Computed values

Compound & Case & Functional & Remark & Apparent activation energy relative to the gas-phase reactant [eV] \\
\hline
Ru(acac)2(CO)2* → Ru(acac)(CO)2* + acac* on Ru(0001) with 3.8 NH nm⁻² preadsorbed & 1.59 nm² cell, acac: acetylacetonate & r²SCAN+rVV10//rev-vdW-DF2 & the same calculation in rev-vdW-DF2 missed its lab check on clean surfaces' barriers; any barrier to entering the layer is left out; DFT didn't follow the whole path & -2.12 \\
RhH(CO)4(ads) → Rh(CO)4(ads) + H(ads) on Rh(111) at a H precoverage of 9.9 nm⁻² & 1.01 nm² of surface per periodic cell & rev-vdW-DF2 & this method missed its lab check on clean surfaces' barriers & -3.40 \\
hfac ligand transfer from SiH3OC(CF3)(CHC(CF3)(O))* to the Ir(111) surface to give SiH3* & hfac: hexafluoroacetylacetonate & RPBE//rev-vdW-DF2 & the path may rise further; it probably has a faster way to split; only an estimate, as no saddle converged; further bonds break past the saddle & 0.54 \\
bond-breaking step MoOCl4* → MoCl4* + oxygen adatom on molybdenum (110) with a preadsorbed NH density of 5.3 nm⁻² & 1.12 nm² of surface per periodic cell & optB88-vdW//rev-vdW-DF2 & the same calculation in rev-vdW-DF2 missed its lab check on clean surfaces' barriers; the layer rearranges into a higher form than its reference, and a lower one may exist; any barrier to entering the layer is left out & -5.47 \\